DFT results

- 4H-SiC [P63mc], B on Si's site next to Cl on C's site, 4H polytype, charge +1, spin 1/2, on the hexagonal site of C and the quasi-cubic site of Si, about C1 symmetry, nucleus: Si with 4 C at 1.89 to 1.90 Å and 1 Si at 2.64 Å, 2.64 Å from the atom with the most spin: PBEsol on HSE06 geometries net spin within the atom's Voronoi cell 0.046 electrons
- hafnia [Pca2_1], (Mg_Hf + La_Hf) complex, charge 0, spin 1/2, about C1 symmetry, nucleus: Hf with 7 O at 2.05 to 2.22 Å, 2.17 Å from the atom with the most spin: DFT-HSE06 (remark: the electron may be partly the host's own) net spin within the atom's Voronoi cell -0.013 electrons, s-projected spin magnetization within the atom's PAW sphere -0.001 electrons, atomic p spin population ρ_p (PAW sphere) -0.001 electrons, N_d↑ − N_d↓ in the atom's PAW sphere -0.014 electrons
- diamond cubic silicon, (Co_i + Ga_Si) complex, charge 0, spin 1, about C3v symmetry, nucleus: Si with 4 Si at 2.36 to 2.39 Å and 1 Co at 2.75 Å, 2.75 Å from the atom with the most spin, mean of 3 alike: DD-PBE0 on HSE06 geometries net spin within the atom's Voronoi cell -0.001 electrons
- monoclinic ZrO2 [P21/c], Nb on Zr's site next to interstitial O, charge -2, spin 1/2, about C1 symmetry, nucleus: Zr with 7 O at 2.05 to 2.38 Å, 3.42 Å from the atom with the most spin: DD-PBE0 on HSE06 geometries net spin within the atom's Voronoi cell 0.004 electrons
- β-Si3N4 [P63/m], Al on Si's site next to Ti on Si's site, charge 0, spin 1/2, about C1 symmetry, nucleus: Si with 4 N at 1.72 to 1.77 Å, 1.77 Å from the atom with the most spin, the higher in isotropic coupling's size of 2 such: r2SCAN on HSE06 geometries net spin within the atom's Voronoi cell -0.002 electrons
- HZO [Pc], (W_Hf + Al_Zr) complex, polar orthorhombic phase, Hf and Zr in alternate (001) planes, charge 0, spin 1/2, about C1 symmetry, nucleus: W with 7 O at 1.91 to 2.25 Å, part of the defect and with the most spin: DD-PBE0 on HSE06 geometries net spin within the atom's Voronoi cell 0.744 electrons
- rutile SnO2 [P42/mnm], Nb on Sn's site next to a vacancy of Sn, charge -2, spin 1/2, about C1 symmetry, nucleus: Sn with 6 O at 1.93 to 2.12 Å, 2.1 Å from the atom with the most spin: DD-PBE0 on HSE06 geometries net spin within the atom's Voronoi cell -0.005 electrons
- diamond-cubic Ge [Fd-3m], Al on Ge's site next to N on Ge's site, at the measured lattice, charge -1, spin 1/2, about Cs symmetry, nucleus: Ge with 4 Ge at 2.45 Å, 4.05 Å from the atom with the most spin, mean of 2 alike: DFT-HSE06 (remark: this charge is never the stable one) net spin within the atom's Voronoi cell 0.036 electrons, s-projected spin magnetization within the atom's PAW sphere 0.004 electrons, atomic p spin population ρ_p (PAW sphere) 0.016 electrons, N_d↑ − N_d↓ in the atom's PAW sphere 0.001 electrons
- α-quartz SiO2 [P3221], Tc on Si's site, charge -1, spin 2, about C2 symmetry, nucleus: Si with 4 O at 1.57 to 1.63 Å, 3.29 Å from the atom with the most spin, mean of 2 alike: DD-PBE0 on HSE06 geometries net spin within the atom's Voronoi cell 0.012 electrons
- 3C-gallium(III) phosphide, Os_Ga, charge 0, spin 1/2, about C3v symmetry, nucleus: Ga with 4 P at 2.36 Å, 7.78 Å from the atom with the most spin, mean of 3 alike: DD-PBE0 on HSE06 geometries net spin within the atom's Voronoi cell 0.005 electrons
- HfSiO4 [I41/amd], Ni on Hf's site, charge -2, spin 1, about C2v symmetry, nucleus: Hf with 8 O at 2.06 to 2.31 Å, 3.43 Å from the atom with the most spin, mean of 2 alike: DD-PBE0 on HSE06 geometries net spin within the atom's Voronoi cell 0.001 electrons
- cubic indium(III) phosphide [F-43m], (P_In + Mg_In) complex, charge 0, spin 1/2, about C1 symmetry, nucleus: P with 3 P at 2.23 to 2.27 Å, part of the defect, 2.64 Å from the atom with the most spin: DD-PBE0 on HSE06 geometries net spin within the atom's Voronoi cell 0.165 electrons
- α-Al2O3 [R-3c], C on Al's site next to Ca on Al's site, charge +1, spin 1/2, about C1 symmetry, nucleus: Al with 6 O at 1.84 to 1.97 Å, 3.85 Å from the atom with the most spin: DD-PBE0 on HSE06 geometries (remark: a lower, rearranged state exists) net spin within the atom's Voronoi cell 0.010 electrons
- zinc blende GeSi [F-43m], (V_Si + Sn_Ge) complex, an ordered alloy, charge +1, spin 1/2, about Cs symmetry, nucleus: Sn with 3 Si at 2.68 to 2.71 Å, part of the defect, 3.21 Å from the atom with the most spin: DD-PBE0 on HSE06 geometries (remark: sensitive to the k-mesh) net spin within the atom's Voronoi cell 0.004 electrons
- cubic diamond (carbon), Ag_C, charge +2, spin 1/2, about C3v symmetry, nucleus: C with 3 C at 1.47 to 1.50 Å and 1 Ag at 1.90 Å, 3.16 Å from the atom with the most spin, mean of 3 alike: r2SCAN on HSE06 geometries net spin within the atom's Voronoi cell 0.036 electrons